Calculated properties

| crystal | space group | case | theory | remark | total energy with respect to the P4̄2m-ordered phase [meV atom⁻¹] |
|---|---|---|---|---|---|
| MgAl2Se4 | Ima2 | C2 order | DFT-LDA | doubtful: it includes the strain energy of another functional's geometry | 27.27 |